Calculated properties

Formula	Functional	Remark	Jump rate per path parallel to the step at its foot, 25 °C [s⁻¹]	Jump rate per path parallel to the step at its foot, 100 °C [s⁻¹]	Jump rate per path parallel to the step at its foot, 250 °C [s⁻¹]	Jump rate per path parallel to the step at its foot, 400 °C [s⁻¹]
a single Mg adatom at an A step (with a square microfacet) of Rh(111)	transition-state theory on PBEsol	the same calculation in r2SCAN+rVV10 missed its lab check on barriers	4.8e+07	4.8e+08	6.7e+09	2.9e+10